Ti_Si defect 0.6 Å beneath the Ni-terminated (100) surface of δ-Ni$_{2}$Si, axes b < a < c / rev-vdW-DF2 (remark: this method missed its lab check on pure metals; the clean slab may be magnetic) / substitution energy E$_{sub}$ (Ti on the Si site, elemental solid reference states) 0.85 eV
Zr_Mo defect 5.0 Å beneath the Si-terminated surface of tetragonal MoSi$_{2}$(112) / r²SCAN+rVV10 on rescaled rev-vdW-DF2 geometries (remark: the same calculation in rev-vdW-DF2 missed its lab check on pure metals) / substitution energy E$_{sub}$ (Zr on the Mo site, elemental solid reference states) 1.40 eV
C_Ti defect 1.8 Å beneath the Si-terminated (111) surface of C54-TiSi$_{2}$, axes a < b < c, C relaxes off the site / RPBE on rescaled rev-vdW-DF2 geometries (remark: the same calculation in rev-vdW-DF2 missed its lab check on pure metals; the clean surface is partly reconstructed) / substitutional defect formation energy (μ_C from gaseous CH$_{4}$ minus 2 H$_{2}$, μ_Ti from bulk solid Ti) 5.28 eV
S in place of one Si atom 1.9 Å below the Si-terminated TaSi2(10-12) surface / rev-vdW-DF2 (remark: this method missed its lab check on pure metals) / reaction energy for substituting S for Si, consuming H$_{2}$S(g) and releasing H$_{2}$(g) and Si(s) 0.08 eV / E$_{segr}$ from a like site at 4.2 Å depth to this site (negative if exothermic) -0.42 eV
Pt in place of one Si atom 5.1 Å below the Si-terminated PtSi(011) surface, axes b < a < c / r²SCAN+rVV10 on rescaled rev-vdW-DF2 geometries (remark: the same calculation in rev-vdW-DF2 missed its lab check on pure metals) / substitution energy E$_{sub}$ (Pt on the Si site, elemental solid reference states) 1.18 eV
Pt substituting for one Al atom at a depth of 2.2 Å in Al/Rh-terminated RhAl(110) / r²SCAN+rVV10 on rescaled rev-vdW-DF2 geometries (remark: the same calculation in rev-vdW-DF2 missed its lab check on pure metals) / substitution energy E$_{sub}$ (Pt on the Al site, elemental solid reference states) 3.01 eV / E$_{segr}$ from a like site at 4.3 Å depth to this site (negative if exothermic) -0.01 eV
substitutional Br impurity at a lattice site 4.1 Å beneath the (111) surface of Cu / r²SCAN+rVV10 on rescaled rev-vdW-DF2 geometries (remark: the same calculation in rev-vdW-DF2 missed its lab check on pure metals) / E$_{f}$(Br_Cu) vs. HBr(g) − 0.5 H$_{2}$(g) and solid Cu 2.60 eV
Zn_W in a-WN, mean over sites / r2SCAN meta-GGA (remark: not checked against measurements; a learned potential made the glass) / substitutional defect formation energy (bulk Zn and bulk W reservoirs) 0.93 eV
W on Mo's site in amorphous MoN, mean over sites / RPBE on r²SCAN geometries (remark: not checked against measurements; a learned potential made the glass) / substitutional defect formation energy (bulk W and bulk Mo reservoirs) 0.25 eV
substitutional Ag impurity at a lattice site 4.2 Å beneath the (0001) surface of Ru / rev-vdW-DF2 (remark: this method missed its lab check on pure metals) / substitution energy E$_{sub}$ (Ag on the Ru site, elemental solid reference states) 1.68 eV
Si-terminated Mo$_{3}$Si(110) with one Mo atom 2.4 Å below the surface replaced by Ge / BEEF-vdW on rescaled rev-vdW-DF2 geometries (remark: the same calculation in rev-vdW-DF2 missed its lab check on pure metals) / substitution energy E$_{sub}$ (Ge on the Mo site, elemental solid reference states) 1.77 eV / E$_{segr}$ from a like site at 4.1 Å depth to this site (negative if exothermic) 0.04 eV
Al-terminated NiAl(100) surface with one Al atom at 5.7 Å depth replaced by Ge / RPBE on rescaled rev-vdW-DF2 geometries (remark: the same calculation in rev-vdW-DF2 missed its lab check on pure metals; the clean slab may be magnetic) / substitution energy E$_{sub}$ (Ge on the Al site, elemental solid reference states) 1.12 eV